Simulation summary

Within harmonic transition-state theory on optB88-vdW//rev-vdW-DF2, the reaction CoH(PF3)3* → Co(PF3)3* + H* on Co/Si-terminated CoSi2(110) (remark: the same calculation in rev-vdW-DF2 missed its lab check on barriers) is found to have a 200 °C forward rate constant, log10(k/s⁻¹) of 10.9, a 300 °C forward rate constant, log10(k/s⁻¹) of 11.4, a 400 °C forward rate constant, log10(k/s⁻¹) of 11.8 and a base-10 logarithm of the per-site reverse rate constant in s⁻¹ at 300 °C and unit coverages of 9.2.

CCHCH2CHCCHCH2CO* → CCHCH2CHCCHCHCO* + H* on Pt(111) was studied in harmonic transition-state theory on RPBE//rev-vdW-DF2, where its 200 °C forward rate constant, log10(k/s⁻¹) equals 4.0, its 300 °C forward rate constant, log10(k/s⁻¹) equals 5.6, its 400 °C forward rate constant, log10(k/s⁻¹) equals 6.7 and its base-10 logarithm of the per-site reverse rate constant in s⁻¹ at 300 °C and unit coverages equals 4.0.

Within harmonic transition-state theory on RPBE//rev-vdW-DF2, CH3CHCHCH2* → CH2CHCHCH2* + H* on Ir(100) is found to have a 200 °C forward rate constant, log10(k/s⁻¹) of 7.9, a 300 °C forward rate constant, log10(k/s⁻¹) of 8.7, a 400 °C forward rate constant, log10(k/s⁻¹) of 9.2 and a base-10 logarithm of the per-site reverse rate constant in s⁻¹ at 300 °C and unit coverages of 4.4.

dissociation of adsorbed CH3OH into adsorbed CH3 and OH on Ru(10-15) with 1.8 ethylcyclopentadienyl (EtCp) per nm² already adsorbed (cell cross-section 1.69 nm^2) was studied in harmonic transition-state theory on rev-vdW-DF2 (remark: this method missed its lab check on clean surfaces' barriers; only an estimate, as no saddle converged), where its 200 °C forward rate constant, log10(k/s⁻¹) equals 8.1, its 300 °C forward rate constant, log10(k/s⁻¹) equals 8.9, its 400 °C forward rate constant, log10(k/s⁻¹) equals 9.5 and its base-10 logarithm of the per-site reverse rate constant in s⁻¹ at 300 °C and unit coverages equals -3.9.

RhCl(CO)2* dissociation to Rh(CO)2* + Cl* on NH/Rh(211) with 7.5 NH species/nm² (cell cross-section 1.07 nm^2) was studied in harmonic transition-state theory on RPBE//rev-vdW-DF2 (remark: the layer rearranges into a higher form than its reference, and a lower one may exist; an adsorbed state may be short-lived; may be too fast, as any rise to the separated fragments isn't counted), where its 200 °C forward rate constant, log10(k/s⁻¹) equals 12.5, its 300 °C forward rate constant, log10(k/s⁻¹) equals 12.5 and its 400 °C forward rate constant, log10(k/s⁻¹) equals 12.5.

Within harmonic transition-state theory on rev-vdW-DF2, Al(CH3)3I(a) + MoO2I(a) → Al(CH3)2I(a) + MoO2(CH3)I(a) on a Mo(111) surface (remark: this method missed its lab check on barriers; a pose with a barely broken bond is lower; the path may rise further; only an estimate, as no saddle converged) is found to have a log10(kf/s⁻¹) at 200 °C, per site at unit coverages of 0.9, a log10(kf/s⁻¹) at 300 °C, per site at unit coverages of 2.9 and a log10(kf/s⁻¹) at 400 °C, per site at unit coverages of 4.4.

Within harmonic transition-state theory on rev-vdW-DF2, the elementary step *Al(N(CH3)2)(acac) → *Al(N(CH3)2) + *acac on the Al/Ru termination of RuAl(110) (acac: acetylacetonate) (remark: this method missed its lab check on barriers; DFT didn't follow the whole path) is found to have a 200 °C forward rate constant, log10(k/s⁻¹) of 2.3, a 300 °C forward rate constant, log10(k/s⁻¹) of 4.1, a 400 °C forward rate constant, log10(k/s⁻¹) of 5.4 and a base-10 logarithm of the per-site reverse rate constant in s⁻¹ at 300 °C and unit coverages of 9.7.

AlH(CH3)2* → AlH(CH3)* + CH3* on Br-precovered, Al-terminated Al3Ta(110) (7.2 Br/nm²) (cell cross-section 1.4 nm^2) was studied in harmonic transition-state theory on RPBE//rev-vdW-DF2 (remark: the surface itself rearranges; the layer rearranges into a lower form than its reference; the layer has a lower arrangement that the search missed; counts from the reactant's rearranged layer; the top may be too high, as its layer is in a higher form than the reactant's; may include a further rebuilding of the surface), where its 200 °C forward rate constant, log10(k/s⁻¹) equals 0.7, its 300 °C forward rate constant, log10(k/s⁻¹) equals 2.6 and its 400 °C forward rate constant, log10(k/s⁻¹) equals 3.9.

Within harmonic transition-state theory on optB88-vdW//rev-vdW-DF2, Cl loss from cyclic CH(SiCl)CHCHCHCH* to cyclic CH(Si)CHCHCHCH* and adsorbed Cl on Si-terminated Mo5Si3(110) (remark: the same calculation in rev-vdW-DF2 missed its lab check on barriers) is found to have a 200 °C forward rate constant, log10(k/s⁻¹) of 4.0, a 300 °C forward rate constant, log10(k/s⁻¹) of 5.5, a 400 °C forward rate constant, log10(k/s⁻¹) of 6.5 and a base-10 logarithm of the per-site reverse rate constant in s⁻¹ at 300 °C and unit coverages of 3.6.

Within harmonic transition-state theory on RPBE//rev-vdW-DF2, the reaction Cu(CH3)* + H* → Cu* + CH4* on Al/Cu-terminated θ-CuAl2(101) is found to have a log10(kf/s⁻¹) at 200 °C, per site at unit coverages of 2.1, a log10(kf/s⁻¹) at 300 °C, per site at unit coverages of 4.2, a log10(kf/s⁻¹) at 400 °C, per site at unit coverages of 5.6 and a base-10 logarithm of the per-site reverse rate constant in s⁻¹ at 300 °C and unit coverages of -3.9.

the reaction CH2NH* → CH2N* + H* on Al-terminated D023-ZrAl3(110) was studied in harmonic transition-state theory on optB88-vdW//rev-vdW-DF2 (remark: the same calculation in rev-vdW-DF2 missed its lab check on barriers), where its 200 °C forward rate constant, log10(k/s⁻¹) equals 3.2, its 300 °C forward rate constant, log10(k/s⁻¹) equals 5.0, its 400 °C forward rate constant, log10(k/s⁻¹) equals 6.2, its base-10 logarithm of the per-site reverse rate constant in s⁻¹ at 300 °C and unit coverages equals -0.6 and its log10 of the reactive sticking coefficient at 300 °C equals 0.0.

Within harmonic transition-state theory on optB88-vdW//rev-vdW-DF2, the reaction Si3H8* → SiH3SiH2SiH2* + H* on Si-terminated tetragonal MoSi2(112) precovered with 2.4 (CH3)3CN per nm² (1.65 nm² cell) (remark: the same calculation in rev-vdW-DF2 missed its lab check on clean surfaces' barriers) is found to have a 200 °C forward rate constant, log10(k/s⁻¹) of 1.5, a 300 °C forward rate constant, log10(k/s⁻¹) of 3.2, a 400 °C forward rate constant, log10(k/s⁻¹) of 4.4, a base-10 logarithm of the per-site reverse rate constant in s⁻¹ at 300 °C and unit coverages of -1.9 and a log10 of the reactive sticking probability at 300 °C, assuming no blocking by the layer of -8.8.

Rh(cyclo[CCHCHCHCH])(C2H4)2* → Rh(C2H4)2* + cyclo[CCHCHCHCH]* on the Al/Rh-terminated RhAl(110) surface was studied in harmonic transition-state theory on RPBE//rev-vdW-DF2 (remark: an adsorbate's ring lies on the surface, and has nearly left its metal), where its 200 °C forward rate constant, log10(k/s⁻¹) equals 10.7, its 300 °C forward rate constant, log10(k/s⁻¹) equals 11.2 and its 400 °C forward rate constant, log10(k/s⁻¹) equals 11.5.

Within harmonic transition-state theory on RPBE//rev-vdW-DF2, the reaction Ni(CH2CHCH2)(Cp)* + H* → Ni(CH2CHCH2)* + CpH* on Ni/Si-terminated NiSi(111) precovered with 2.6 H per nm² (1.16 nm² cell) (remark: the layer rearranges into a higher form than its reference, and a lower one may exist; DFT didn't follow the whole path; may be too fast, as any rise to the separated fragments isn't counted) is found to have a log10(kf/s⁻¹) at 200 °C, per site at unit coverages of 3.9, a log10(kf/s⁻¹) at 300 °C, per site at unit coverages of 5.5 and a log10(kf/s⁻¹) at 400 °C, per site at unit coverages of 6.7.

the reaction cyclo[CH(SiH2)CHCHCHCH]* → cyclo[CH(SiH)CHCHCHCH]* + H* on Si/Ti-terminated C54-TiSi2(131) (axes a < b < c) was studied in harmonic transition-state theory on rev-vdW-DF2 (remark: this method missed its lab check on barriers; an adsorbate has partly split), where its 200 °C forward rate constant, log10(k/s⁻¹) equals 9.1, its 300 °C forward rate constant, log10(k/s⁻¹) equals 9.8 and its 400 °C forward rate constant, log10(k/s⁻¹) equals 10.3.

Within harmonic transition-state theory on RPBE//rev-vdW-DF2, the decomposition of chemisorbed or physisorbed SiHI2 to surface-bound SiI2 and H on Si/Ti-terminated Ti5Si3(0001) (remark: the program warned about an electronic state) is found to have a 200 °C forward rate constant, log10(k/s⁻¹) of 8.6, a 300 °C forward rate constant, log10(k/s⁻¹) of 9.4, a 400 °C forward rate constant, log10(k/s⁻¹) of 10.0 and a base-10 logarithm of the per-site reverse rate constant in s⁻¹ at 300 °C and unit coverages of 1.7.